Simulation summary

| Compound | Space group | System | Functional | Remark | Result | experiment |
|---|---|---|---|---|---|---|
| zinc-blende Si₀.₅Ge₀.₅ | #216 | - | GFN1-xTB (tight binding) | - | longitudinal sound speed in the polycrystalline material 5.963 km/s; aggregate shear-wave velocity V_S 3.290 km/s; Debye temperature Θ_D from the average sound velocity 383.0 K | - |
| GeBi₂Te₄ | #166 | free-standing 2D crystal, 1 layer thick | rVV10 | - | ionization energy 5.30 eV | - |
| Fe | - | slab model of the (001) surface, ~8 Å thick, outermost Fe replaced by Ni | DFT-PBEsol | - | maximum local spin moment 2.391 Bohr magnetons | - |
| orthorhombic MgSiN₂ | - | neutral Si monovacancy (VSi), supercell of 32 atoms | DFT-PBEsol | doubtful: the moment doesn't fit the electron count, so bands are partly filled on this k-mesh | total spin magnetic moment of the cell 3 Bohr magnetons; maximum local spin moment 0.522 Bohr magnetons | - |
| Li₄SiO₄ | #2 | N-on-O substitution (NO) (site 2 of 4), 1 of 16 replaced | DFT-r2SCAN | - | total spin magnetic moment of the cell 1 Bohr magnetons; maximum local spin moment 0.520 Bohr magnetons | - |
| Cr2Ru2N | P4/mmm | - | MACE-MPA-0 (machine-learned potential) | - | volume 11.3 Å³ per atom | - |
| InAl₂PAs₂ | #119 | - | PET-MAD-S 1.6 (machine-learned potential) | - | lowest Γ-point phonon frequency excluding acoustic modes (imaginary reported as negative) 71.18 cm^-1 | - |
| ZrSnS₂Se₂ | #10 | As-on-Se substitution (AsSe), 1 of 8 replaced | PBE+D3(BJ) | - | density of electronic states g(E) within roughly 0.4 eV on either side of the Fermi level 0.226 states/eV per atom | - |
| NaMnAs | #129 | neutral As monovacancy (VAs), supercell of 24 atoms | DFT (LDA) | doubtful | total spin magnetic moment of the cell 0.006 Bohr magnetons; maximum local spin moment 3.936 Bohr magnetons | - |
| SnSi3O8 | Cmmm | neutral Si vacancy (site 1 of 2), 24-atom cell, from the pure elements | SCAN | doubtful: it includes the strain energy of another functional's geometry | formation energy 13.93 eV | - |
| Ni3Cl5Br | Cm | sheet, 1 layer | rev-vdW-DF2 | doubtful | EA 5.72 eV | - |
| SiO2 | Cc | (010) surface, 8.7 Å film | DFT-PBEsol | - | EA 4.88 eV | SiO2 (amorphous): electron affinity 0.9 eV (298 K) |